Computed values

| Compound | Symmetry | Case | Functional | Remark | Result |
|---|---|---|---|---|---|
| ordered AlSb0.75As0.25 | P-43m | Ge(As) center, ordered alloy, at the chemical-potential limit that minimizes the defect formation energy, μ_Ge = 0 eV and μ_As = -1.22 eV referenced to the elements | r2SCAN+rVV10 with HSE06 band edges + a hydrogenic model with r2SCAN's band mass | not checked against measurements | formation energy (charge 0, Fermi level at VBM) 0.78 eV |
| In-Ga-Zn oxide (amorphous, 4:1:1 metal atomic ratio) | - | O atom (neighbours In at 2.14 Å (which has 6 O), In at 2.18 Å (6 O), In at 2.24 Å (5 O), In at 2.40 Å (5 O)), no defects, quench no. 7, restructured to lower energy, spectral broadening 1 eV, energy calibration based on the experimental peak position of ZnO | r2SCAN with a full core hole | not checked against measurements; a learned potential made the glass | oxygen K-edge photoabsorption cross section at peak 1 of 3 1.29 Mb; O K-edge absorption cross section at the 2nd of 3 peaks 0.68 Mb; O K-edge NEXAFS cross section at the 3rd of 3 maxima 0.92 Mb |
| α-quartz SiO2 | P3221 | B on Si's site next to Mg on Si's site, in its lowest form at each charge | r²SCAN | the supercell may bias an open shell's anisotropy; not checked against measurements | algebraically smallest eigenvalue of P_ij, the elastic dipole tensor, in the 0 charge state (positive if the crystal expands) -7.4 eV; median of the three elastic dipole tensor eigenvalues for the defect with charge 0 (positive when the crystal tends to expand) 0.7 eV; elastic dipole tensor, max. principal value (q = 0, > 0 for expansion) 7.1 eV |
| P on Si's site near the interface of HfO2 on Si(001) | - | 3.1 Å into the Si from interface 1, the upper (001) face of Si against HfO2 | TASK | one site in one model; shallow levels aren't counted | Fermi-level-independent charge state within the band gap of Si 1 e |
| near-interfacial V_O defect containing 2 added H atoms, a-La2O3 on a-SiO2 | - | z = 1.8 Å into amorphous La2O3, with z = 0 at interface 1 | HSE06 | one site in one model; a metastable level; the passivant doesn't stay bonded at the defect; includes a wider rearrangement of the stack; its depth differs with its charge; this method missed its lab check | +3/+2 trap level above the valence band edge of amorphous La2O3 1.68 eV |
| cyclo[CH(CH3)CH2CH2CH2CH2] on D0₂₃ ZrAl3(110) with Al termination | - | - | r2SCAN+rVV10//rev-vdW-DF2 | the same calculation in rev-vdW-DF2 missed its lab check | adsorbate binding energy (negative = attractive) -0.46 eV; E_form using CH4 gas and H2 gas as references 4.09 eV |
| Al3Ru2 | I4/mmm | Ti(Ru) center | r²SCAN | not checked against measurements | dissolution energy of Ti with elemental bulk Ti and Ru as reference states 0.99 eV |
| anatase titania | - | N(O) center, net magnetization 1 μB (q = +6), 0 μB (q = +5), metastable geometry for q = +6 | HSE06 | it has rearranged away from the named sites; one charge is never the lowest (negative U); an unsure charge correction; from an extrapolated curve; such values missed their lab check | Franck–Condon relaxation energy in charge state +5 after a vertical transition from charge state +6 1.42 eV; Huang–Rhys factor on the q = +5 potential energy surface, starting from the q = +6 structure 27 |
| Mg at the coincidence interface of Ru(0001) with Ti-terminated TiN(111) | - | one solute atom per 1.01 nm², matched at 16:13 surface cells, rotated by 13.9°, TiN strained by 0.3% and 0.3% | PBEsol | the same calculation in r2SCAN missed its lab check; an idealized interface, with no sites tried inside the TiN; the conductor would break within itself first | change in ideal work of separation per segregant atom, Rice-Wang thermodynamic model, segregant on the TiN fracture surface (negative if embrittling) -0.98 eV |
| zinc-blende cadmium sulphide | F-43m | Pd(i) center | r²SCAN | - | minimum Pd–S interatomic distance in charge state +2 2.37 Å; minimum Pd–S interatomic distance in charge state +1 2.38 Å; minimum Pd–S interatomic distance in charge state 0 2.49 Å |
| titanium disilicide (TiSi2) | P6222 | C40 structure, uniaxial tension along [2-1-10], all other stress components relaxed | r²SCAN | - | lowest normal-mode frequency of a small supercell at tensile strain ε = 12.5% (centre-of-mass translations omitted, negative for an unstable mode) 1.57 THz |
| 2H-WSe2 (P63/mmc) with a substitutional P_Se density of 6.7×10²⁰ cm⁻³ (2.08% of the Se sublattice) | - | neutral dopants periodically arranged in the layered bulk, cell fixed to the undoped r2SCAN+rVV10 one, spin-orbit interaction omitted | LAK on r2SCAN+rVV10 geometries | the same calculation in HSE06 missed its lab check; the sampled k-points may miss some valleys | hole optical mass 0.871 m₀; plasma energy E_p without background dielectric screening 1.03 eV |
| amorphous indium zinc oxide with an atomic In:Zn ratio of 1:3 | - | H that isn't a hydroxyl's at an O vacancy holding one H (charge 0; with one electron trapped on metals) | LAK on r2SCAN geometries | not checked against measurements; a learned potential made the glass; such forms are almost never the stable ones; most sites may ionize in a larger cell; some sites aren't minima in HSE06 | mean value of the isotropic ¹H hyperfine parameter over 4 sites 68 MHz; ¹H isotropic hyperfine coupling a_iso (lowest of 4 sites) 7.0 MHz; maximum isotropic hfc constant for ¹H (4 sites) 155 MHz; 1σ scatter of the ¹H Fermi contact coupling over 4 sites 72 MHz |
| α-Al2O3 (surface orientation (1-102), no adsorbates) | - | ordered monolayer of the sulfonic acid C12H26O3S (R-SO3H → RSO3* + H*, R = dodecyl, H* on a surface anion), 2-molecule cell, 2.74 molecules/nm² | rev-vdW-DF2 | this kind of calculation missed its lab check; such tilts were far too large | mean θ_tilt (tail axis to surface normal) 61.5 degrees |
| amorphous Si3N4 functionalized with NH2 (4.3/nm²) and NH (4.3/nm²) | - | etch step (*N)2(*NH)Si(NH2) + HF(g) + H2O(g) → (*N)(*NH)SiF(NH2) + *NH + H2O(g) (HF breaking the Si-N back bond (to *N), with H2O as the proton's relay), at the Si atom initially coordinated to four N atoms at 1.71, 1.71, 1.81 and 1.85 Å, breaking the 1.81 Å bond, 1.16 nm² supercell | RPBE//r2SCAN+rVV10 | not checked against measurements; one patch of a glass that a learned potential made; one site of one small amorphous model; the surface is metastable, as it has a lower form | combined adsorption energy E_ads of both molecules in the pre-reaction complex (negative if favourable) -1.02 eV; energy of the separated products relative to the separated reactants for the best site found -1.76 eV |
| the reaction MoO2(acac)2* → MoO2(acac)* + acac* on Mo(321) precovered with 9.0 NH per nm² | - | 1.67 nm² cell, acac: acetylacetonate | rev-vdW-DF2 | this method missed its lab check on clean surfaces' barriers; the layer rearranges into a higher form than its reference, and a lower one may exist; the barrier may be far too high, as the path may not begin at the reactant's lowest pose; the surface itself rearranges; the search may have missed a lower arrangement of the layer; only an estimate, as no saddle converged | activation energy from the adsorbed reactant 1.30 eV |
| palladium silicide (Pd2Si) | P-62m | Ti(Si) center, lowest-energy inequivalent site | PBEsol on r2SCAN geometries | not checked against measurements | dissolution energy of Ti with elemental bulk Ti and Si as reference states 0.80 eV |
| polar orthorhombic (Pca21) HfO2 with Ti on 12.5% of the cation sites | - | (111) film at +2% biaxial strain, one quasi-random Hf28Ti4O64 cell, lowest unconstrained path found for polarization reversal in 32 formula units | r2SCAN+rVV10 | not checked against measurements; the saddle is unconfirmed | energy barrier for polarization reversal 23.8 meV per formula unit |
| amorphous gallium zinc oxide with an atomic Ga:Zn ratio of 1:2 | - | O atom (bonded to 2 Ga and 1 Zn; 3.69 Å from the defect) at interstitial H (charge -1; as a hydroxyl; nearest metals Ga at 2.3 Å, Ga at 2.5 Å, Ga at 2.5 Å, Zn at 3.0 Å and Zn at 3.5 Å) | r²SCAN | not checked against measurements; a learned potential made the glass; metals trap two of the electrons, and in HSE06 such forms are almost never as stable as charge +1; without the cell's charged background, about 0.2 eV higher per unit of positive charge; with the core hole its sign may differ | O 1s binding energy shift without final-state effects, relative to the O average in the defect-free film 0.05 eV; initial-state O 1s core-level binding energy shift relative to the same atom in the defect-free structure 0.05 eV |
| the reaction CCHCH2CHCCHCH2CO* → CCHCH2CHCCHCHCO* + H* on Pt(111) | - | - | harmonic transition-state theory on optB88-vdW//rev-vdW-DF2 | the same calculation in rev-vdW-DF2 missed its lab check on barriers | log10 k_f(200 °C) in s⁻¹ 4.2; log10 k_f(300 °C) in s⁻¹ 5.7; log10 k_f(400 °C) in s⁻¹ 6.8; common logarithm of the rate constant of the back reaction in s⁻¹ per site, at 300 °C and unit coverages 3.9 |
| hydroxylated monoclinic HfO2(001), with 7.6 bridging OH per nm² | - | B atom (in B2H6; bonded to 3 H, and to O of the surface) of reacted B2H6 (rearranged), coverage 0.95 per nm² | r2SCAN ΔSCF on r2SCAN+rVV10 geometries | not checked against measurements; other products may be lower | B 1s binding energy shift relative to B bonded to 4 H and B in gas-phase B2H6 -1.86 eV; initial-state contribution to the B 1s core-level shift relative to B bonded to 4 H and B in gas-phase B2H6 -0.10 eV; B 1s final-state shift vs. B with 4 H and one B as nearest neighbors in B2H6 vapor -1.76 eV |
| 1T-HfS2 | P-3m1 | interstitial Au | r2SCAN+rVV10 | - | QTAIM charge of the Au atom with the defect in the +3 charge state 0.51 e; QTAIM charge of the Au atom with the defect in the +2 charge state 0.43 e; QTAIM charge of the Au atom with the defect in the +1 charge state 0.31 e |
| gas-phase dissociative electron attachment e⁻ + CrO2(OEt)2 → CrO(OEt)2⁻ + O | - | - | r2SCAN-D4//ωB97X-D3(BJ) | not checked against measurements; the double hybrid and the other functionals disagree | thermochemical threshold E_th(0 K) 3.99 eV |
| rhenium (Re) | P63/mmc | substitutional Bi solute on the Re site at the (0001) deformation fault (I2) | r²SCAN | not checked against measurements; the reference site may not be converged | E_seg at the site nearest the fault plane, negative for binding -0.139 eV |
| transition state of the gas-phase reaction Ru(C2H5)Cp(CO)2 + Si(NH2)(OSiH3)3 → Ru(NHSi(OSiH3)3)Cp(CO)2 + C2H6 | - | singlet path, step 3 of 3; second reactant: a molecular model of an amino group on oxide; surface modeled: silicon oxynitride | ωB97X-D3(BJ) | - | interatomic distance R(Ru-C) for the bond cleaved during the reaction 4.10 Å; bond order (Mayer) of the Ru–C bond broken on going from reactants to products 0.03; interatomic distance R(H-N) for the bond cleaved during the reaction 2.92 Å; bond order (Mayer) of the H–N bond broken on going from reactants to products 0.00; Ru–N distance (bond formed in the reaction) 2.13 Å; Mayer bond order (MBO) of the Ru–N bond created during the reaction 0.47 |
| amorphous gallium zinc oxide with an atomic Ga:Zn ratio of 1:5 | - | Ga atom (with a share of the trapped electrons; neighbours O at 1.84, 1.86 and 1.95 Å; nearest metal Ga at 2.41 Å; 2.73 Å from the defect) at interstitial H (charge -1; as a hydroxyl; nearest metals Ga at 2.3 Å, Zn at 2.6 Å, Zn at 2.7 Å, Ga at 2.7 Å and Ga at 3.4 Å) | r²SCAN | such values missed their lab check; a learned potential made the glass; metals trap two of the electrons, and in HSE06 such forms are almost never as stable as charge +1; the sign means little, as η is near 1 | C_Q (e²qQ/h) of ⁷¹Ga -23.1 MHz; electric-field-gradient (EFG) asymmetry η 0.90 |
| the aqueous cleavage of the Si-O bond of Si(OSiH3)(OH)2-OH (a cluster model of SiO2) by water (helped by H3PO4) | - | 3 further explicit waters, etchant at 1 mol/L, associative path | ωB97M-V/SMD//B3LYP-D4 | this method missed its lab check | gas-phase electronic energy term in the Gibbs free energy barrier ΔG‡ at 25 °C -1.6 kJ mol⁻¹; ΔΔG‡_solv (continuum model, 25 °C) 6.3 kJ mol⁻¹; contribution of the zero-point energy change to the free energy of activation at 25 °C 14.4 kJ mol⁻¹; thermal enthalpy component of the free energy barrier at 25 °C -3.7 kJ mol⁻¹; −TΔS contribution to ΔG‡ at 25 °C 64.7 kJ mol⁻¹ |
| gas-phase ligand exchange MoH2Cp2 + Al(N(CH3)2)3 → MoH(N(CH3)2)Cp2 + AlH(N(CH3)2)2 | - | - | r2SCAN-D4//ωB97X-D3(BJ) | not checked against measurements | enthalpy of reaction at 298 K 113.7 kJ mol⁻¹ |
| subsurface H interstitial in RuAl(110) (Al/Ru termination) | - | H areal density 1.3 nm⁻², energetically preferred site in the top 2.15 Å of the solid | RPBE on rescaled rev-vdW-DF2 geometries | the same calculation in rev-vdW-DF2 missed its lab check on pure metals | reaction energy ΔE for 1/2 H2(g) → absorbed H (ΔE < 0 exothermic) 0.47 eV; energy relative to adsorbed H 1.02 eV |
| an uncharged 180° domain wall in an SnS-type monolayer of GeS | - | at +4% strain along the armchair axis with the other axis held, started between two rows, two walls per 10 cells | r2SCAN+rVV10 | not checked against measurements; the wall may be at a saddle, and functionals differ widely | wall line energy γ_DW (negative values indicate a preference for stripes) 168.24 meV/Å; wall width from the steepest gradient between rows 2.0 Å; maximum polar displacement between domain walls normalized to the single-domain value 1.03 |
| formation of Al(CH3)2* and Cl* from Al(CH3)2Cl* on the Al/Sc-terminated Al3Sc(111) slab at an initial coverage of 10.3 Sc* per nm² | - | surface cell area 1.16 nm² | harmonic transition-state theory on RPBE//rev-vdW-DF2 | the surface itself rearranges; the program warned about an electronic state; an adsorbed state may be short-lived; it may split as it lands; no saddle was found on the path; may be too fast, as any rise to the separated fragments isn't counted | log10 k_f(200 °C) in s⁻¹ 13.0; log10 k_f(300 °C) in s⁻¹ 13.1; log10 k_f(400 °C) in s⁻¹ 13.1 |
| amorphous indium zinc oxide with an atomic In:Zn ratio of 1:5 | - | O atom (bonded to 2 In and 2 Zn; 3.91 Å from the defect) at interstitial H (charge -1; as a hydroxyl; nearest metals Zn at 2.4 Å, Zn at 2.5 Å, Zn at 2.7 Å, Zn at 2.8 Å and In at 2.8 Å) | LAK on r2SCAN geometries | such values missed their lab check; a learned potential made the glass; it may ionize in a larger cell; metals trap two of the electrons, and in HSE06 such forms are almost never as stable as charge +1; includes a lasting rearrangement of the glass | oxygen-17 quadrupolar coupling C_Q 2.14 MHz |